pseudomorphic Ta on Ir(111) by r²SCAN+rVV10 => min(ε$_1$, ε$_2$) of the film vs its own bcc (110), tensile positive -17.7 %, larger principal misfit strain relative to its own bcc (110) (tensile positive) 0.8 %, coherency strain relative to fcc (111) with the same volume per atom (tensile positive) -7.6 %
coherently strained Nb on Ag(111) by r²SCAN+rVV10 => min(ε$_1$, ε$_2$) of the film vs its own bcc (110), tensile positive -12.5 %, larger principal misfit strain relative to its own bcc (110) (tensile positive) 7.2 %, coherency strain relative to fcc (111) with the same volume per atom (tensile positive) -1.8 %